Simulation summary

The reaction O-W(NtBu)2(NMe2)* + H2O2 → O-W(NtBu)2(OOH)* + HNMe2 (co-reactant's ligand exchange; following O-H* + W(NtBu)2(NMe2)2 → O-W(NtBu)2(NMe2)* + HNMe2; the grafted W is bonded to one O of the surface) on (101)-oriented alpha-cristobalite SiO2 with a silanol number of 4.9 OH/nm2 (all single silanols) (1.63 nm² cell) was studied in r2SCAN+rVV10, where its position of the slab's highest filled level on the vacuum scale prior to the reaction step equals -5.58 eV, its vacuum-referenced LUMO level of the slab prior to the reaction equals -1.39 eV and its change in the slab's outward dipole per supercell on going from the initial surface to the saddle point equals 0.38 e Å.